Calculated properties

[AM05] Li3Ga in Fm-3m, external pressure of 3 GPa: lowest zone-center optical phonon frequency (negative if imaginary) = 242.8 cm⁻¹